First-principles data

BaPt4Si4 [I4/m] was studied in r2SCAN, where its lattice parameter along the a axis equals 8.506 Å and its unit-cell edge length c equals 4.603 Å. trigonal Ac2Br2Si [No. 164] was studied in rVV10, where its lowest optical phonon frequency at Γ (imaginary shown as negative) equals 56.05 cm⁻¹. Sc2Mn2FeCo3C2 [Fmmm] was studied in PBEsol, where its magnetization M equals 0.5 μB per atom. A neutral gallium-on-antimony antisite defect (site 7 of 7) in triclinic GaIn6Sb7 [No. 1] (28-atom cell, from the pure elements) was studied in r2SCAN, where its ΔE_f equals 1.5 eV.